Calculated properties

According to SCAN, AgAl3 (Pmmm) (remark: doubtful) has an average vF of 11.78 10⁵ m/s.

According to AM05, Zr2ReRh (P4/mmm) (keeping the Zr2FeRh lattice) (remark: doubtful) has an average vF of 4.654 10⁵ m/s.

At the HSE06 level, Ca3Al (P4/mmm) (keeping the Ca3Mg lattice) shows an average vF of 2.822 10⁵ m/s.

According to HISS, TaPd2Zn (P4/mmm) (remark: doubtful) has an average vF of 7.204 10⁵ m/s.

According to HSE06, TaNbPd2 (P4/mmm) (remark: doubtful) has an average vF of 5.342 10⁵ m/s.

At the rev-vdW-DF2 level, Hf2ZnCd (P4/mmm) shows an average vF of 3.729 10⁵ m/s.

At the r2SCAN level, MnAgZnIn (P4mm) (-2.25% uniaxial strain along [110], other dimensions held) shows an average vF of 6.135 10⁵ m/s, a maximum local spin moment of 3.714 μ_B, a strain energy of 4.069 meV per atom and an axial stress under uniaxial loading (tensile positive) of -3.653 GPa.

According to PBEsol, MgPt (P4/mmm) (remark: doubtful) has an average vF of 10.50 10⁵ m/s.

At the AM05 level, LaSc2Zn (P4/mmm) (remark: doubtful) shows an average vF of 2.780 10⁵ m/s.

At the PBEsol level, CuAg (P-3m1) (remark: doubtful) shows an average vF of 11.30 10⁵ m/s.

According to WC, RhIn2 (P4/mmm) has an average vF of 6.983 10⁵ m/s and an energy relative to the I4/mcm phase of 27.18 meV per atom.

At the LDA level, L1₂-ordered Pt3Ag (under uniaxial strain of +1.6% in the [001] direction, other dimensions fixed) shows an average vF of 4.362 10⁵ m/s, a strain energy of 3.559 meV per atom and an axial stress under uniaxial loading (tensile positive) of 4.650 GPa.